DFT results

| compound | symmetry | theory | remark | result | experiment |
|---|---|---|---|---|---|
| Cr4ZnB4 | Immm, #71 | r2SCAN meta-GGA | - | shear elastic modulus 175.8 GPa; elastic modulus (E) 411 GPa | - |
| rhombohedral graphitic C3N4 | R3m, #160 | r²SCAN+rVV10 | - | calculated density 2.52 g/cm3; energy above the lowest-energy combination of other phases 329 meV/atom; energy of cohesion 5.74 eV/atom | C3N4 (cubic (c-C3N4), primitive): density = 2.62 g/cm³ (X-ray density, recovered to ambient, X-ray diffraction) |
| Ba2CuSbF2 | R3m, #160 | r²SCAN+rVV10 with independent particles and HSE06's gap, where absorption reaches 1 per μm | by direct transitions alone, 0.17 eV above the indirect gap | photon energy at α = 1 × 10⁴ cm⁻¹ 0.91 eV | - |
| Pb2InSe2I | P3m1, #156 | r²SCAN+rVV10 | - | calculated E_g 0.28 eV | - |
| BaHoNi2O6 | P4/mmm, #123 | r2SCAN meta-GGA | - | cell volume per atom 10.9 Å³ per atom | - |
| BaCo2P2 | I4/mmm, #139 | r2SCAN meta-GGA | - | ΔE_f -0.86 eV/atom | - |
| HfNI | Pmmn, #59 | r²SCAN+rVV10 | - | electron DOS mass 1.22 m_e; smallest principal value of the conduction-band effective mass tensor 0.29 m_e; splitting between the lowest and next conduction bands at the conduction band minimum 1.67 eV; DOS effective mass m_d* for holes 0.66 m_e; m_h* along the lightest direction 0.17 m_e; highest hole effective mass in any crystal direction 1.69 m_e | - |
| NiHg3In | R-3m | r2SCAN meta-GGA | - | ΔE_f -0.03 eV/atom | - |
| LiAl(TeO3)2 | P3m1, #156 | r²SCAN, static, by perturbation theory | - | zero-frequency second-order non-linear optical coefficient d of the powder 3.71 pm/V; static-limit second-order nonlinear coefficient d for identical polarisations at the optimum orientation 4.49 pm/V | - |
| GaAlSb2 | P-4m2, #115 | HSE06 hybrid DFT | - | calculated E_g 1.07 eV | - |
| MgIr2Ga | Fm-3m, #225 | r2SCAN meta-GGA | - | ΔE_f -0.51 eV/atom | - |
| Ba2IrNbO6 | P4/mmm, #123 | r2SCAN meta-GGA | - | ΔE_f -2.57 eV/atom | - |